According to r²SCAN+rVV10 with HSE06 band edges, a Fd-3m La$_2$Zr$_2$O$_7$(110)/P2$_1$/c As$_2$Se$_3$(010) stack has a valence band discontinuity ΔE$_v$ (positive if higher in La$_2$Zr$_2$O$_7$) of -1.12 eV and a conduction band discontinuity ΔE$_c$ (positive if higher in La$_2$Zr$_2$O$_7$) of 2.46 eV. According to r²SCAN+rVV10 with HSE06 band edges, a Fm-3m BaSe(100)/Cmcm La$_3$TaO$_7$(100) stack has a valence band discontinuity ΔE$_v$ (positive if higher in BaSe) of 1.19 eV and a conduction band discontinuity ΔE$_c$ (positive if higher in BaSe) of -1.07 eV. At the r²SCAN+rVV10 with HSE06 band edges level, Pbam Pb3O4(100) on Fd-3m Ge(110) shows a valence band discontinuity ΔE$_v$ (positive if higher in Pb$_3$O$_4$) of -1.38 eV and a conduction band discontinuity ΔE$_c$ (positive if higher in Pb$_3$O$_4$) of -0.30 eV. According to r²SCAN+rVV10 with HSE06 band edges, a P-4m2 AlGaAs$_2$(100) [zincblende (110)]/I4$_1$/a SrAu$_2$O$_4$(110) stack has a valence band discontinuity ΔE$_v$ (positive if higher in AlGaAs$_2$) of 1.80 eV and a conduction band discontinuity ΔE$_c$ (positive if higher in AlGaAs$_2$) of 0.42 eV. At the r²SCAN+rVV10 with HSE06 band edges level, a P6$_3$/mmc TlInS$_2$(0001)/P6$_3$/mmc MoS$_2$(0001) stack shows a valence band discontinuity ΔE$_v$ (positive if higher in TlInS$_2$) of 1.26 eV and a conduction band discontinuity ΔE$_c$ (positive if higher in TlInS$_2$) of 0.60 eV. At the r²SCAN+rVV10 with HSE06 band edges level, a Fm-3m CaF$_2$(110)/Fddd Sc$_2$S$_3$(001) stack shows a valence band discontinuity ΔE$_v$ (positive if higher in CaF$_2$) of -5.60 eV and a conduction band discontinuity ΔE$_c$ (positive if higher in CaF$_2$) of 1.96 eV. According to r²SCAN+rVV10 with HSE06 band edges, a P4/nmm BiOF(001)/F-43m CdSe(100) stack has a valence band discontinuity ΔE$_v$ (positive if higher in BiOF) of -2.26 eV. According to r²SCAN+rVV10 with HSE06 band edges, a Pm-3m RbAu(110)/R3m InSe(0001) stack has a valence band discontinuity ΔE$_v$ (positive if higher in RbAu) of 1.99 eV and a conduction band discontinuity ΔE$_c$ (positive if higher in RbAu) of 1.05 eV. According to r²SCAN+rVV10 with HSE06 band edges, a Pna2$_1$ MgSiN$_2$(010)/P6$_3$mc AlN(11-20) stack has a valence band discontinuity ΔE$_v$ (positive if higher in MgSiN$_2$) of -0.13 eV and a conduction band discontinuity ΔE$_c$ (positive if higher in MgSiN$_2$) of -0.19 eV. At the r²SCAN+rVV10 with HSE06 band edges level, Cu₂ZnGeS₄ (001) on top of CaTiO₃ (010) shows a valence band discontinuity ΔE$_v$ (positive if higher in Cu$_2$ZnGeS$_4$) of 2.07 eV and a conduction band discontinuity ΔE$_c$ (positive if higher in Cu$_2$ZnGeS$_4$) of -0.20 eV. According to r²SCAN+rVV10 with HSE06 band edges, a Pnma GeS(100)/P-3m1 HfSe$_2$(0001) stack has a valence band discontinuity ΔE$_v$ (positive if higher in GeS) of 0.61 eV and a conduction band discontinuity ΔE$_c$ (positive if higher in GeS) of 1.30 eV. According to r²SCAN+rVV10 with HSE06 band edges, a Fm-3m Cs$_2$TeBr$_6$(100)/P-43m Cu$_3$VSe$_4$(100) stack has a valence band discontinuity ΔE$_v$ (positive if higher in Cs$_2$TeBr$_6$) of -1.24 eV and a conduction band discontinuity ΔE$_c$ (positive if higher in Cs$_2$TeBr$_6$) of -0.50 eV.